| Crystal | Symmetry | Case | Method | Remark | Result |
|---|---|---|---|---|---|
| Cu interstitial in a-Na$_2$Si$_2$O$_5$ | - | q = +2 e, Fermi level in mid-gap, arithmetic mean over the global-minimum sites of the cells | HSE06 on r2SCAN geometries | not checked against measurements; a learned potential made the glass | formation energy with μ_Cu set to the energy of an isolated Cu atom -1.74 eV |
| amorphous InGaZnO4 of low density (4.75 g/cm³) | - | Ga atom (bonded to 5 O; 3.78 Å from the defect) at interstitial H (charge +1; as a hydroxyl; nearest metals Ga at 2.4 Å, In at 2.6 Å, Zn at 2.8 Å, Ga at 3.2 Å and Zn at 3.3 Å) | DFT-r2SCAN | such values missed their lab check; a learned potential made the glass | ⁷¹Ga quadrupolar coupling constant C_Q -7.0 MHz; η$_Q$ 0.77 |
| thermal atomic layer deposition of NiAl on Al/Ni-terminated NiAl(110) using Ni(Me-amd)2 followed by Al(CH$_3$)$_2$Cl and then H$_2$ | - | doses: 10 Pa for 2 s then 100 Pa for 10 s then 100 Pa for 10 s, with 5 s purges, Me-amd: N,N'-dimethylacetamidinate | a mean-field microkinetic model on r2SCAN+rVV10//rev-vdW-DF2 (worse than guessing on published processes) | this model missed its lab check; growth from the precursor alone may be false; the precursor already loosens a ligand as it lands; the model has no sink for the precursor's carbon, so any that stays limits growth; self-limited growth, off the film's composition, with solid C favoured | net GPC (Al, 300 °C) 9.2 atoms/nm²; net GPC (Ni, 300 °C) 5.4 atoms/nm² |
| Si$_2$N$_2$O | Cmc2$_1$ | silicon monovacancy adjacent to an oxygen-on-nitrogen antisite, charge -2, spin 1/2, about C1 symmetry, nucleus: N with 2 Si at 1.66 Å, with the most spin | r2SCAN on HSE06 geometries | - | ¹⁴N NQCC 4.07 MHz; spin density integrated over the atom's Voronoi cell 0.636 electrons |
| (101) face of low cristobalite (SiO$_2$) bearing 4.9 F atoms per nm² | - | etch step (*O)2SiF2 + HCl(g) → (*O)SiClF2 + *OH (HCl breaking the Si-O back bond; once the site has reacted with 1 HF), simulation box with 1.63 nm² in-plane area | r2SCAN+rVV10 | - | Δμ$_z$ per cell (surface with adsorbed products − initial surface, z pointing out of the surface) 0.09 e Å |
| amorphous Ga-Zn oxide (Ga:Zn = 1:2) | - | H atom (neighbours Ga at 1.68 Å (which has 3 O), Zn at 1.71 Å (3 O); nearest O at 2.71 and 2.84 Å) at an O vacancy holding one H (charge -1; as H on metal; the missing O was bonded to 2 Ga and 1 Zn; nearest metals Zn at 1.6 Å, Ga at 1.8 Å, Zn at 3.0 Å, Ga at 3.2 Å and Zn at 3.3 Å) | DFT-r2SCAN | such values missed their lab check, which had only other elements; a learned potential made the glass; metals trap two of the electrons, and in HSE06 such forms are almost never as stable as charge +1 | ²H NMR quadrupolar coupling parameter C_Q 0.080 MHz; η$_Q$ 0.13 |
| t-Hf$_{0.5}$Zr$_{0.5}$O$_2$ (110) slab in vacuum (P42/nmc, 2 cation layers) | - | indexed with a = 3.6 Å, b = 3.6 Å, c = 5.2 Å, Hf and Zr on alternating planes, each surface with 2 × (2 F in place of one O) per 26 Å² | HSE06 on r2SCAN+rVV10 geometries | not checked against measurements; the film left that phase as it relaxed, and what it became depends on the search | excess energy normalised to surface area, averaged over both sides, taking the crystal and free HF and H$_2$O at 0 K as zero -1.517 J m⁻²; formation energy relative to bulk monoclinic P21/c and gas-phase HF and H$_2$O at 0 K -1117.1 meV per cation; magnitude of the vacuum potential step across the slab 0.00 eV |
| gas-phase dissociative ionization e⁻ + c-C4H8 → C4H7 (SMILES [CH]1CCC1) + H⁺ + 2 e⁻ | - | parent molecule: cyclobutane | B2GP-PLYP-D3(BJ)//ωB97X-D3(BJ) | this method's mean absolute error is over its lab check's limit | 0 K thermochemical threshold energy 17.70 eV |